DFT results

TlPd$_2$O$_4$ (No. 88), (121) slab / r2SCAN meta-GGA / surface energy per unit area: 1.29 J/m²
LaAlSi$_2$ (No. 164), (0001) slab / r2SCAN meta-GGA / surface energy per unit area: 0.87 J/m²
Li$_3$VO$_4$ (No. 31), (120) slab / r2SCAN meta-GGA / surface energy per unit area: 0.56 J/m²
AgAu2Sc2InO6 (C2/m), (31-2) surface / r2SCAN meta-GGA / surface energy per unit area: 0.81 J/m²
BaCu$_6$Si$_2$ (No. 63), (001) slab / r2SCAN meta-GGA / surface energy per unit area: 1.09 J/m²
Ca$_3$Pd$_{12}$Ag (No. 229), (111) slab / r2SCAN meta-GGA / surface energy per unit area: 1.15 J/m²
Pr2CI2 (P-3m1), (0001) surface / r2SCAN+rVV10 / surface energy per unit area: 0.12 J/m²
Ti$_3$Cr$_2$Tc$_2$ (No. 166), (02$\bar{2}$7) slab / r2SCAN meta-GGA / surface energy per unit area: 2.52 J/m²